Computed values

TiLiP₂O₇ in P2₁, substitutional Ge on the P site (site 2 of 2), 1/8 substitution by r2SCAN → cell length a 4.930 Å, lattice constant b 8.168 Å, unit-cell edge length c 7.056 Å, ⟨d⟩ from the doped site to its 4 NNs 1.743 Å, volume change per atom 0.051 %
Rb₂TeBr₆ in I4/m, (101) surface, t_film = 18.6 Å by HSEsol → calculated direct band gap 2.895 eV
GaMg₂Ba₂ in P1̄, substitutional Al on the Ga site, 1/6 substitution by optB88-vdW (remark: doubtful: it includes the strain energy of another functional's geometry) → substitution energy 0.35 eV
AlZn₂Ag₉ in P4/mmm by HISS → density of electronic states g(E) within roughly 0.4 eV on either side of the Fermi level 0.237 states/eV per atom
SnCdAg₂S₂Se₂ in Fmm2 by PBEsol (remark: doubtful) → calculated widest DOS gap near the Fermi level E_F 0.247 eV
AlPtLa in Pnma, (001) surface, t_film = 3.9 Å by r2SCAN (remark: doubtful: it includes the strain energy of another functional's geometry) → γ_surf 0.97 J/m^2
Cu₆La₂Sr, (101̄0)-oriented film, t_film ≈ 13 Å, surface ∥ parent {11-20}_hex, Ag replacing the outermost Cu by WC → density of electronic states g(E) within roughly 0.2 eV on either side of the Fermi level 0.711 states/eV per atom
Al₂Ga₃ScN₆ in P4̄m2, neutral Ga-on-Sc antisite, supercell of 48 atoms by HSE06 → calculated widest DOS gap near the Fermi level E_F 3.771 eV, calculated energy of the lowest unoccupied state relative to the highest occupied state 3.771 eV
Bi2Te3, sheet by PBEsol → IP 5.26 eV
Tl₂MgSiSe₄ in I4̄2m by PET-MAD-S 1.6 (machine-learned potential) → ΔE_f -0.80 eV atom⁻¹
Sn₅Mg₃O₈ in Pm, neutral Sn-on-Mg antisite (site 2 of 3), 32-atom cell, chemical potentials of the pure elements by rVV10 → energy of formation 4.10 eV
AgNiRu₂ in Cmmm by PBEsol → density of electronic states g(E) within roughly 0.4 eV on either side of the Fermi level 1.424 states/eV per atom
2H-TaS₂ in P6₃/mmc, two-dimensional (2D) nanosheet, 4-layer by rev-vdW-DF2 → cleavage energy 0.38 J/m^2
Cs2IrClBr5 in I4mm by AM05 → calculated energy band gap 0.00 eV
Ti6Bi2P in P-62m by HSE06 → density of electronic states g(E) within roughly 0.2 eV on either side of the Fermi level 0.550 states/eV per atom
La₈As₂PNS₃ in C2/m by PET-OMat-S (machine-learned potential) → polycrystalline transverse sound velocity 2.620 km s⁻¹, θ_D from elastic constants 285.7 K
GaMn₂Mo in P4/mmm, (110) surface, t_film = 8.4 Å by PBEsol+DMFT → calculated energy band gap 0.00 eV
AlIn₃Zn₂O₈ in R3̄m, substitutional Sn on the In site, 1/6 substitution by HSE06 (remark: doubtful: it includes the strain energy of another functional's geometry) → substitution energy 1.30 eV
Pd₂Nb, (110)-oriented film, ~9 Å thick by PBEsol → density of electronic states g(E) within roughly 0.2 eV on either side of the Fermi level 0.803 states/eV per atom
CuRbTe₃ in C2/c, (001) surface, t_film = 11.5 Å by r2SCAN → γ_surf 0.25 J/m^2
Rh₂La in P6₃/mmc, (101̄0) surface, t_film = 4.6 Å by r2SCAN → γ_surf 1.46 J/m^2
Sc4Rh2PdZn in R-3m by r2SCAN → density of electronic states g(E) within roughly 0.4 eV on either side of the Fermi level 0.554 states/eV per atom
ReNb₃Se₈ in Cm, two-dimensional (2D) nanosheet, 2-layer by r2SCAN → magnetic moment 0.14 μB per atom
chalcopyrite SnZnP₂ in I4̄2d, substitutional Bi on the P site, with 6.25% bismuth by DD-RSH-CAM → calculated widest DOS gap near the Fermi level E_F 1.097 eV, calculated energy of the lowest unoccupied state relative to the highest occupied state 1.097 eV; vs observed: undoped SnZnP2 (I-42d): band gap = 1.66 eV (298 K, direct)
YSc2S3 in P-3m1, (10-10) surface, 6.4 Å film by PBEsol → γ_surf 1.38 J/m^2
ZrTe₂ in P6₃mc by r²SCAN+D3(BJ) → cell length a 3.984 Å, unit-cell edge length c 13.75 Å
A15 AuTa₃ by r²SCAN+D3(BJ)-ATM → density of electronic states g(E) within roughly 0.4 eV on either side of the Fermi level 1.075 states/eV per atom
GaRhY in Pnma, neutral Ga vacancy, 24-atom cell, chemical potentials of the pure elements by r2SCAN → energy of formation 2.36 eV
V2TaNbO8 in Immm, neutral V vacancy, 36-atom cell by PBEsol → density of electronic states g(E) within roughly 0.4 eV on either side of the Fermi level 0.423 states/eV per atom, spin polarisation of the electronic states near the Fermi level 77.76 %, total spin magnetic moment of the cell 6.797 Bohr magnetons, maximum local spin moment 1.376 Bohr magnetons
YSrSe₂F in P4/nmm, (100) surface, t_film = 6.1 Å by HISS → calculated energy band gap 0.47 eV
WNbTe₄ in Cm, two-dimensional (2D) nanosheet, layer count 1 by r²SCAN+D3(BJ) → density of electronic states g(E) within roughly 0.2 eV on either side of the Fermi level 0.613 states/eV per atom
Ir₅Ti₆ in Cmmm, neutral Ir vacancy (site 1 of 3), iridium-rich, 33 atoms/cell by r2SCAN → energy of formation 2.80 eV